Simulation summary

[LAK on r²SCAN geometries] a-InGaZnO4 (cooling rate 3 K/ps), Ga atom (with a share of the trapped electrons; neighbours O at 1.83 and 1.90 Å; H at 1.65 Å; nearest metal In at 2.86 Å; 1.37 Å from the defect) at an O vacancy with one H 2.3 Å away (charge -1; as H on metal; the missing O was bonded to 2 In and 1 Ga; the metals nearest to the vacant site are Ga at 1.4 Å, In at 1.8 Å, In at 2.2 Å, Ga at 3.3 Å and Zn at 3.5 Å) (remark: such values missed their lab check; a learned potential made the glass; metals trap two of the electrons, and in HSE06 such forms are almost never as stable as charge +1): C_Q(⁷¹Ga) = 11.7 MHz, asymmetry parameter of the nuclear quadrupole interaction = 0.51
[LAK on r²SCAN geometries] amorphous indium-gallium oxide (1:2 In:Ga), Ga atom (bonded to 4 O; 2.90 Å from the defect) at an O vacancy holding two H (charge 0; as two H on metals; the missing O was bonded to 3 Ga; nearest metals Ga at 1.9 Å, Ga at 2.3 Å, Ga at 2.4 Å, Ga at 2.9 Å and Ga at 3.0 Å) (remark: such values missed their lab check; a learned potential made the glass): C_Q(⁷¹Ga) = 20.6 MHz